Computed values

gas-phase protolysis Ru(CH2CHCH2)2(cod) + N2H4 → Ru(CH2CHCH2)(NH2NH)(cod) + CH3CHCH2, cod: 1,5-cyclooctadiene by PW6B95-D3(BJ)//ωB97X-D3(BJ) (remark: the same calculation in ωB97M-V missed its lab check on transition metals' reaction enthalpies) -> molar reaction enthalpy ΔrH at T = 298 K 16.4 kJ/mol
HCHO(ads) → CH2(ads) + O(ads) on Ru(0001) with 1.3 nm⁻² of preadsorbed 2,4-dimethylpentadienyl, 1.59 nm² cell, dmpd: 2,4-dimethylpentadienyl by r²SCAN+rVV10//rev-vdW-DF2 (remark: the same calculation in rev-vdW-DF2 missed its lab check on clean surfaces' barriers; any barrier to entering the layer is left out) -> transition-state energy relative to the gas-phase reactant -0.55 eV
diamond(111), with one H on each top C atom, after adsorbing 13.7 H per nm², removal of one surface atom as CH4(g), in-plane supercell area: 0.88 nm2 by HSE06//r²SCAN+rVV10 (remark: not checked against measurements; a rebuilt layer, which a real surface needn't reach; an upper bound) -> energy required for removal at the least strongly held site found, any ligands being taken from the surface 4.20 eV
fluorinated monoclinic HfO2(-111), with 18.3 F per nm², top Hf atom (originally bonded to 6 F; already out on the surface, 6.3 Å from its lattice site) carrying 1 SCH3 (the surface has 1 F fewer), in a rebuilt form of the surface, 1.31 nm² cell by r²SCAN+rVV10 (remark: the surface has many rebuilt forms, and lower ones may exist; the surface is metastable, as it has a lower form) -> Bader net atomic charge (NAC) of Hf 2.76 e, sum of the Bader charges of the ligands -0.48 e, displacement of the Hf atom away from the surface -1.17 angstrom, smallest bond length linking the hafnium atom to the surface 2.11 angstrom, number of remaining Hf–surface bonds 3
wurtzite AlN, silicon dopant on an aluminum site neighboring an oxygen dopant on a nitrogen site, charge 0, Cs symmetry, local vibrational mode: the highest of 2, mostly of atoms other than the defect's O and Si, in a phonon gap by HSE06 at r²SCAN's lattice (remark: its lab check passed, but had no case like this) -> harmonic wavenumber 606 cm⁻¹
bare Cu(100), reaction WCl5 → WCl4* + Cl* (dissociative adsorption), 1.01 nm² cell by r²SCAN+rVV10 (remark: not checked against measurements) -> adsorption energy of the reactant before it reacts (negative values mean binding) -3.44 eV, reaction energy relative to the separated reactants -3.40 eV, energy change from the separated reactants to the product, at the best site located -3.84 eV
reaction NiCp(NO)* → Ni(Cp)* + NO* on Ni/Si-terminated NiSi(111) precovered with 2.6 H per nm², periodic surface cell of 1.16 square nanometres by harmonic transition-state theory on rev-vdW-DF2 (remark: this method missed its lab check on clean surfaces' barriers; the layer rearranges into a higher form than its reference, and a lower one may exist; may be too fast, as any rise to the separated fragments isn't counted) -> log10(kf/s⁻¹) at 200 °C 10.7, log10(kf/s⁻¹) at 300 °C 11.1, log10(kf/s⁻¹) at 400 °C 11.4, log10 of the probability of reaction per impinging gas molecule at 300 °C, provided the layer does not block it 0.0
the reaction SiHCl3* → SiCl3* + H* on Si-terminated Mo3Si(110) precovered with 3.0 CO per nm², 1.35 nm² cell by optB88-vdW//rev-vdW-DF2 (remark: the same calculation in rev-vdW-DF2 missed its lab check on clean surfaces' barriers; any barrier to entering the layer is left out) -> transition-state energy relative to the gas-phase reactant -0.52 eV
α-cristobalite SiO2(101) surface with 4.9 single silanol groups per nm², band of the torsion of OH bonded to Hf (one mode per cell) at the reacting site before the step Hf-O-H* + Zr(NMe2)4 → Hf-O-Zr(NMe2)3* + HNMe2 (earlier: HfCl4 binds at O-H and loses Cl as HCl, then H2O replaces the grafted group's Cl with OH, releasing HCl (three times)), slab model with a cell area of 1.6 nm² by rev-vdW-DF2 (remark: not checked against measurements; less sure, as it couples to atoms that were held) -> IR band intensity per simulation cell (electric field along the surface normal) 18 km/mol
ordered inverse spinel Zn2SnO4 in #91, boron dopant on a tin site by r²SCAN with HSE06 band edges (remark: a charge may not be stable; the carriers may be the host's own; a further charge may be stable; this method missed its lab check) -> highest stable defect charge state 3 e
3C-GaP, magnesium dopant on a gallium site neighboring a cadmium dopant on a gallium site, charge -1, spin 1/2, about Cs symmetry, nucleus: Ga with 4 P at 2.30 to 2.37 Å, 2.3 Å from the atom with the most spin, mean of 2 alike by PBEsol on HSE06 geometries (remark: the isotropic part lacks core polarization) -> isotropic hf interaction constant a of ⁶⁹Ga -24.7 MHz, Ga-69 dipolar hyperfine constant A_dip (A∥ = A_iso + 2A_dip) -0.96 MHz
interstitial H near the interface of Si2N2O on Si(001), 4.5 Å into the amorphous Si2N2O from interface 2, bonded to 1 N at charge +1, bonded to 1 N at charge -1, Fermi level at the VBM of Si, against H2 molecules by HSE06 (remark: one site in one model; its rebonding leaves an atom further out short of a bond; the H stays a proton, with its electrons on the stack's own atoms; its depth differs with its charge; not checked against measurements) -> E_form(q = -1) 1.98 eV
SH/H-terminated Ge(100)-(2×1), one SH and one H per dimer, with the SH groups all on one side of the row, etch step (*Ge)2(*GeH)Ge(SH) + HBr(g) → (*Ge)2GeBr(SH) + *GeH2 (HBr breaking the Ge-Ge dimer bond), site atom Ge initially bonded to S (2.26 Å) and three Ge (2.45, 2.46, 2.50 Å), 1.28 nm² supercell by RPBE//r²SCAN+rVV10 (remark: not checked against measurements) -> ΔE_ads before reaction (negative if bound) 0.00 eV, reaction energy from the separated reactants to the product 0.71 eV, product energy relative to the isolated reactants, at the most favourable site found 0.35 eV
Mo(NH3)P(PF3)* → MoP(PF3)* + NH3* on the Mo/N-terminated β-Mo2N(001) surface by harmonic transition-state theory on optB88-vdW//rev-vdW-DF2 (remark: the same calculation in rev-vdW-DF2 missed its lab check on barriers; the program warned about an electronic state) -> log₁₀(k_−1/s⁻¹), reverse step, per site with θ = 1 for each reacting adsorbate, T = 300 °C 8.1
ferroelectric orthorhombic HfO2, lanthanum dopant on a hafnium site neighboring a fluorine dopant on an oxygen site, charge -1, spin 1/2, on the O site with 3 Hf at a mean 2.10 Å, about C1 symmetry, nucleus: Hf with 7 O at 2.03 to 2.26 Å, 5.74 Å from the atom with the most spin by HSE06 (remark: hardly checked against measurements for such a metal; this charge is never the stable one; the electron may be partly the host's own; the orbital term is left out, and may be large; the isotropic part lacks core polarization) -> ¹⁷⁷Hf isotropic hyperfine parameter a_iso 15.3 MHz, dipolar ¹⁷⁷Hf hyperfine coupling constant T (A∥ = a_iso + 2T) 0.41 MHz
splitting of the silicon model compound SiH2(SiH3)-SiH3 at the Si-Si bond by the HF2⁻ anion in water, no further explicit waters, etchant at 1 mol/L, associative path by LC-ωPBE-D3(BJ)/SMD//B3LYP-D4 (remark: this method missed its lab check; with so few waters the barrier may be far off) -> ΔG‡(25 °C, largest rise from reactants or any earlier minimum) 95.6 kJ/mol, log10 k (Eyring, per bond, k in s⁻¹, 25 °C, 1 M etchant) -4.0
a-InGaZnO4 with 6.9 surface OH sites per nm², band of the O-H stretch of hydrogen-bonded OH bonded to Si (one mode per cell) at the reacting site after the step O-Si(SiCl3)Cl2* + H2O → O-Si(SiCl3)Cl(OH)* + HCl (earlier: Si2Cl6 binds at O-H and loses Cl as HCl; SiCl3 = trichlorosilyl), slab model with a cell area of 1.2 nm² by r²SCAN+rVV10 (remark: such values missed their lab check in r2SCAN+rVV10; one small patch, and a learned potential made the glass; the product may have lower forms) -> harmonic wavenumber 3100 cm⁻¹, harmonic frequency with H replaced by D 2264 cm⁻¹
amorphous InGaZnO4 with an amorphous SiO2 overlayer (model #2), O atom (bonded to 2 Si at 1.62 to 1.64 Å and 1 In at 2.48 Å; 5.0 Å from the defect's centre; 0.5 Å into the amorphous SiO2 from the interface) at an O vacancy (charge 0; 2.9 Å into the amorphous SiO2 from the interface) in a stack by PBEsol ΔSCF on HSE06 geometries (remark: atoms' shifts narrowly missed their lab check; one small model of the interface; includes a wider rearrangement of the stack; atoms move off their sites; the carrier is trapped on other atoms nearby; includes this model's interface dipole) -> final-state relaxation component of the oxygen 1s photoemission shift from the average line inside the amorphous InGaZnO4 before the defect is introduced 1.40 eV
beta-Si3N4 in P63/m, Al on Si's site next to Si on N's site, on the N site with 3 Si neighbours at a mean 1.73 Å, net spin 1 μB at charge +3 and 0 μB at charge +2, in a metastable form at charge +2 by HSE06 (remark: one charge is never the lowest (negative U); such energies were too low in their lab check) -> photon energy of vertical emission on electron capture at charge +3, if radiative 3.92 eV, vertical optical ionization energy, hole to the valence band, initial charge state +3 1.85 eV
CoSi2 in #225, V_Si–H complex by r2SCAN (remark: not checked against measurements) -> log10 of the vacancy-to-host-atom ratio at which half of the hydrogen is trapped at 100 °C -13.5, log10 of the vacancy-to-host-atom ratio at which half of the hydrogen is trapped at 400 °C -7.7, log10 of the vacancy-to-host-atom ratio at which half of the hydrogen is trapped at 800 °C -4.9
H interstitial in amorphous In-Al-Zn-O (In:Al:Zn = 3:1:2), mean of O bonded to 3 In and 1 Al by r2SCAN (remark: a learned potential made the glass; not checked against measurements) -> E − ⟨E⟩ over O sites at q = +1 0.31 eV
the aqueous cleavage of the In-O bond of In(OH)2(H2O)-OZn(OH)(H2O)2 (a cluster model of an oxide of In, Ga, Zn or Sn, such as IGZO or ITO) by H2O2 (keeping its O-O bond), 3 further explicit waters, etchant at 1 mol/L, a path on which the metal first binds the new group by ωB97M-V/C-PCM//B3LYP-D4 (remark: this method missed its lab check; in ωB97M-V/SMD it lies below a neighboring minimum, so is no barrier from that side; includes the metal's uptake of water; the metal may hold too few waters; forms with a further bridge, which can be much lower, were left out) -> ΔG‡(TS2, H transfer) measured from the separated reactants at 25 °C -26.6 kJ/mol
GaN(0001) covered with ¾ Cl per top-layer Ga, recoil ejection of Ga from the surface, Ga kicked along the outward surface normal, bonded by 3 Ga-N and 2 Ga-Cl bonds, 2.12 Å beneath the topmost atom, 1.05 nm² supercell, T = 0 K by r²SCAN molecular dynamics (remark: not checked against measurements; may be off, as the trajectory didn't conserve energy well) -> estimated residual outward kinetic energy of GaCl3 after escape, for a recoil energy of 7.093 eV 0.21 eV
GaAs in F-43m, O on As's site at the Ga core of the perfect 60° dislocation, Burgers vector 1/2⟨110⟩, line along ⟨110⟩, glide plane (111), core structure: glide set, with a 5/7 ring and a single period, one defect per 16.0 Å of line by r2SCAN (remark: this method missed its lab check in Si; includes the potential of a charged line, which depends on the cell) -> defect–dislocation binding energy at EF = EV + 0.16 eV, positive for attraction 1.01 eV, defect–dislocation binding energy at EF = EV + 0.72 eV, positive for attraction 2.06 eV